Simulation summary

Within transition-state theory on ωB97M-V//PBE0-D3(BJ), the gas-phase reaction TeHPh → Te + C6H6 (remark: not checked against measurements; the products need a change of spin) is found to have a base-10 logarithm of the high-pressure limiting rate constant (in s⁻¹) at 200 °C of -2.7, a base-10 logarithm of the high-pressure limiting rate constant (in s⁻¹) at 300 °C of 0.0 and a base-10 logarithm of the high-pressure limiting rate constant (in s⁻¹) at 400 °C of 1.9.
Within transition-state theory on CCSD(T)//PBE0-D3(BJ), the gas-phase reaction GaH2(tBu) → GaH3 + Me2C=CH2 (remark: not checked against measurements) is found to have a base-10 logarithm of the high-pressure limiting rate constant (in s⁻¹) at 200 °C of -3.2, a base-10 logarithm of the high-pressure limiting rate constant (in s⁻¹) at 300 °C of -0.5 and a base-10 logarithm of the high-pressure limiting rate constant (in s⁻¹) at 400 °C of 1.4.
the gas-phase reaction TaH(OMe)4 → Ta(OMe)3 + MeOH was studied in transition-state theory on r2SCAN-D4//PBE0-D3(BJ) (remark: not checked against measurements; the saddle lies below the separated products), where its base-10 logarithm of the high-pressure limiting rate constant (in s⁻¹) at 200 °C equals -12.2, its base-10 logarithm of the high-pressure limiting rate constant (in s⁻¹) at 300 °C equals -7.7 and its base-10 logarithm of the high-pressure limiting rate constant (in s⁻¹) at 400 °C equals -4.5.
the gas-phase reaction SiH2(NHtBu)2 → SiH2(NH2)(NHtBu) + Me2C=CH2 was studied in transition-state theory on r2SCAN-D4//PBE0-D3(BJ) (remark: not checked against measurements), where its base-10 logarithm of the high-pressure limiting rate constant (in s⁻¹) at 200 °C equals -19.1, its base-10 logarithm of the high-pressure limiting rate constant (in s⁻¹) at 300 °C equals -13.5 and its base-10 logarithm of the high-pressure limiting rate constant (in s⁻¹) at 400 °C equals -9.5.
Within transition-state theory on PBE0-D3(BJ)//ωB97M-V, the gas-phase reaction B(nPr)3 → BH(nPr)2 + propene (remark: not checked against measurements; the saddle lies below the separated products) is found to have a base-10 logarithm of the high-pressure limiting rate constant (in s⁻¹) at 200 °C of -0.5, a base-10 logarithm of the high-pressure limiting rate constant (in s⁻¹) at 300 °C of 1.9 and a base-10 logarithm of the high-pressure limiting rate constant (in s⁻¹) at 400 °C of 3.5.
Within transition-state theory on ωB97M(2)//PBE0-D3(BJ), the gas-phase reaction BiH2(NMe2) → BiH + HNMe2 (remark: not checked against measurements; the products need a change of spin) is found to have a base-10 logarithm of the high-pressure limiting rate constant (in s⁻¹) at 200 °C of -2.1, a base-10 logarithm of the high-pressure limiting rate constant (in s⁻¹) at 300 °C of 0.6 and a base-10 logarithm of the high-pressure limiting rate constant (in s⁻¹) at 400 °C of 2.5.
Within transition-state theory on ωB97M-V//PBE0-D3(BJ), the gas-phase reaction Si(tBu)Cl3 → SiHCl3 + Me2C=CH2 (remark: not checked against measurements) is found to have a base-10 logarithm of the high-pressure limiting rate constant (in s⁻¹) at 200 °C of -24.4, a base-10 logarithm of the high-pressure limiting rate constant (in s⁻¹) at 300 °C of -17.8 and a base-10 logarithm of the high-pressure limiting rate constant (in s⁻¹) at 400 °C of -13.2.
Within transition-state theory on ωB97M(2)//PBE0-D3(BJ), the gas-phase reaction Nb(NtBu)(OiPr)3 → Nb(NtBu)(OH)(OiPr)2 + propene (remark: not checked against measurements) is found to have a base-10 logarithm of the high-pressure limiting rate constant (in s⁻¹) at 200 °C of -14.9, a base-10 logarithm of the high-pressure limiting rate constant (in s⁻¹) at 300 °C of -9.8 and a base-10 logarithm of the high-pressure limiting rate constant (in s⁻¹) at 400 °C of -6.2.
the gas-phase reaction SeHCl → Se + HCl was studied in transition-state theory on r2SCAN-D4//ωB97M-V (remark: not checked against measurements; the products need a change of spin), where its base-10 logarithm of the high-pressure limiting rate constant (in s⁻¹) at 200 °C equals -8.3, its base-10 logarithm of the high-pressure limiting rate constant (in s⁻¹) at 300 °C equals -4.5 and its base-10 logarithm of the high-pressure limiting rate constant (in s⁻¹) at 400 °C equals -1.8.
Within transition-state theory on ωB97M-V//PBE0-D3(BJ), the gas-phase reaction GaH2(OiPr) → GaH + iPrOH (remark: not checked against measurements) is found to have a base-10 logarithm of the high-pressure limiting rate constant (in s⁻¹) at 200 °C of -12.5, a base-10 logarithm of the high-pressure limiting rate constant (in s⁻¹) at 300 °C of -8.0 and a base-10 logarithm of the high-pressure limiting rate constant (in s⁻¹) at 400 °C of -4.7.
Within transition-state theory on CCSD(T)//PBE0-D3(BJ), the gas-phase reaction Bi(OEt)3 → Bi(OH)(OEt)2 + C2H4 (remark: not checked against measurements) is found to have a base-10 logarithm of the high-pressure limiting rate constant (in s⁻¹) at 200 °C of -14.5, a base-10 logarithm of the high-pressure limiting rate constant (in s⁻¹) at 300 °C of -9.6 and a base-10 logarithm of the high-pressure limiting rate constant (in s⁻¹) at 400 °C of -6.1.
the gas-phase reaction TaF4(NEt2) → TaF4(NHEt) + C2H4 was studied in transition-state theory on CCSD(T)//PBE0-D3(BJ) (remark: not checked against measurements), where its base-10 logarithm of the high-pressure limiting rate constant (in s⁻¹) at 200 °C equals -18.4, its base-10 logarithm of the high-pressure limiting rate constant (in s⁻¹) at 300 °C equals -12.7 and its base-10 logarithm of the high-pressure limiting rate constant (in s⁻¹) at 400 °C equals -8.7.